Calculated properties

[rev-vdW-DF2 on r2SCAN+rVV10 geometries] single K atom on freestanding monolayer h-BN with one N vacancy (remark: the same calculation in r2SCAN+rVV10 missed its lab check): adsorption energy at the most stable site, relative to the isolated atom (positive = bound) = 1.25 eV, transition-state energy for penetration relative to the free atom = 6.28 eV, energy at the most stable site relative to an adatom on the pristine sheet = -1.03 eV, energy at the through-sheet saddle point with respect to an adatom on the defect-free sheet = 6.50 eV
[r2SCAN+rVV10] clean Si0.75Ge0.25(001) 2x1, reaction SiH3CH3(g) → SiH2CH3* + H* (dissociative adsorption) at the two atoms of one dimer (bare Si and bare Si), slab model with a 2.41 nm² lateral cell (remark: one random arrangement of the alloy): d(Si–Si) at the TS (bond formed) = 2.80 Å, d(H–Si) at the TS (bond formed) = 1.59 Å, TS bond length of the Si–H bond that is cleaved = 1.74 Å, lower bound on the imaginary frequency of the transition state = 141 1/cm
[PBEsol] Zn segregated at the Σ9 (221)[1-10] symmetric tilt grain boundary in bcc Mo, solute coverage of one atom per 0.89 nm² (remark: the same calculation in r2SCAN missed its lab check): min E_seg vs. substitutional solute in bulk Mo (E_seg < 0: segregation favored) = -0.87 eV
[PBE0-D3(BJ)//ωB97X-D3(BJ)] electron-impact ion-pair formation from gas-phase AsH3 giving AsH2⁺ and H⁻ (remark: not checked against measurements): 0 K thermochemical threshold energy = 11.94 eV